Calculated properties

Formula; Case; Theory; Remark; Result
reaction NiCl* → Ni* + Cl* on Ni-terminated δ-Ni2Si(100) (axes b < a < c) precovered with 15.3 Si per nm²; 1.05 nm² cell; harmonic transition-state theory on RPBE//rev-vdW-DF2; the barrier may be far too high, as the path may not begin at the reactant's lowest pose; common logarithm of the rate constant of the back reaction in s⁻¹ per site, at 300 °C and unit coverages 5.0
CO* → C* + O* step on the Ni/Si-terminated NiSi(111) surface at a CO precoverage of 8.6 per nm²; 1.16 nm² cell; harmonic transition-state theory on rev-vdW-DF2; "this method missed its lab check on clean surfaces' barriers; the surface itself rearranges; the layer rearranges into a higher form than its reference, and a lower one may exist; the barrier may be far too high, as the path may not begin at the reactant's lowest pose"; common logarithm of the rate constant of the back reaction in s⁻¹ per site, at 300 °C and unit coverages -9.7
the reaction HCl* → Cl* + H* on Si-terminated NbSi2(10-12) precovered with 13.7 O per nm²; 1.53 nm² cell; harmonic transition-state theory on optB88-vdW//rev-vdW-DF2; "the same calculation in rev-vdW-DF2 missed its lab check on clean surfaces' barriers; the surface itself rearranges; the layer rearranges into a lower form than its reference; the layer has a lower arrangement that the search missed; counts from the reactant's rearranged layer; the top may be too high, as its layer is in a higher form than the reactant's; may include a further rebuilding of the surface; a lower path, on which other bonds change too, may exist; no saddle, as the path falls straight to the products"; common logarithm of the rate constant of the back reaction in s⁻¹ per site, at 300 °C and unit coverages -6.2
the reaction O3* → O2* + O* on Ru(0001) precovered with 5.9 Cl per nm²; 1.02 nm² cell; harmonic transition-state theory on r2SCAN+rVV10//rev-vdW-DF2; "the same calculation in rev-vdW-DF2 missed its lab check on clean surfaces' barriers; no saddle, as the path falls straight to the products"; "common logarithm of the rate constant of the back reaction in s⁻¹ per site, at 300 °C and unit coverages -12.8; log10(reaction probability per collision from the gas) at 300 °C, site blocking by the layer ignored 0.0"
reaction HCOOH* → HCO* + OH* on Rh(211) precovered with 1.7 (MeCp) per nm²; 1.78 nm² cell; harmonic transition-state theory on optB88-vdW//rev-vdW-DF2; "the same calculation in rev-vdW-DF2 missed its lab check on clean surfaces' barriers; the layer rearranges into a lower form than its reference; the layer has a lower arrangement that the search missed"; common logarithm of the rate constant of the back reaction in s⁻¹ per site, at 300 °C and unit coverages 3.3
the reaction Hf(MeCp)2(NH)* + H* → Hf(MeCp)(NH)* + MeCpH* on Hf/N-terminated HfN(100); MeCpH: 1-methylcyclopentadiene; harmonic transition-state theory on rev-vdW-DF2; "this method missed its lab check on barriers; the barrier may be far too high, as the path may not begin at the reactant's lowest pose; only an estimate, as no saddle converged"; common logarithm of the rate constant of the back reaction in s⁻¹ per site, at 300 °C and unit coverages 4.8
elementary step SiH2I2(ads) → SiHI2(ads) + H(ads) on CsCl-structured RuSi(110) terminated by both Ru and Si, at CO precoverage of 6.2 nm⁻²; 0.97 nm² cell; harmonic transition-state theory on optB88-vdW//rev-vdW-DF2; the same calculation in rev-vdW-DF2 missed its lab check on clean surfaces' barriers; "common logarithm of the rate constant of the back reaction in s⁻¹ per site, at 300 °C and unit coverages 3.7; log10(reaction probability per collision from the gas) at 300 °C, site blocking by the layer ignored -0.9"
dissociation of adsorbed SiH2I2 into adsorbed SiH2I and I on the Cl-covered, Si-terminated TaSi2(10-12) surface (9.2 Cl nm⁻²); 1.53 nm² cell; harmonic transition-state theory on optB88-vdW//rev-vdW-DF2; "the same calculation in rev-vdW-DF2 missed its lab check on clean surfaces' barriers; the surface itself rearranges; the layer rearranges into a higher form than its reference, and a lower one may exist; the layer has a lower arrangement that the search missed; the barrier may be too high, as the path starts above the reactants' lowest state; counts from the reactant's rearranged layer; the top may be too high, as its layer is in a higher form than the reactant's; may include a further rebuilding of the surface; the layer is metastable; DFT didn't follow the whole path"; common logarithm of the rate constant of the back reaction in s⁻¹ per site, at 300 °C and unit coverages -0.8